1. Co19Fe68Y13 glass: r2SCAN (remark: a learned potential made the glass) material density 7.10 g/cm3
2. amorphous Hf0.6Al0.2Zr0.14Si0.06OxNy (N/(N+O) = 0.49): r2SCAN+rVV10 (remark: a learned potential made the glass) vibrational specific heat (harmonic, T = 500 K) 0.367 J/g·K, vibrational specific heat (harmonic, T = 600 K) 0.381 J/g·K
3. amorphous Zr0.52Hf0.25La0.23O1.885: r2SCAN+rVV10 (remark: a learned potential made the glass) material density 6.61 g/cm3
4. amorphous Sn0.51Zn0.49O1.51: r2SCAN+rVV10 (remark: a learned potential made the glass; this method failed its lab check; its conductivities tend to be low) thermal conductivity at 300 K from Allen-Feldman theory 0.815 W/m-K, thermal diffusivity coefficient at 300 K 0.315 mm²/s
5. amorphous C79B12H9 at 2.801 g/cm³: r2SCAN+rVV10 (remark: a learned potential made the glass) E-modulus 522.066 GPa, mean coordination number 3.651, average bond length 1.530 Å, ΔEf 0.474 eV per atom, p 10.730 GPa
6. amorphous B0.37Al0.36Si0.27OxNy (N/(N+O) = 0.32): r2SCAN (remark: a learned potential made the glass) static relative permittivity 6.400
7. amorphous Si0.94Ca0.06O1.94: r2SCAN (remark: a learned potential made the glass) static relative permittivity 4.517
8. amorphous Ge22S39Sb20Se19: r2SCAN+rVV10 (remark: a learned potential made the glass) optical relative permittivity ε_opt 8.25, static relative permittivity 16.8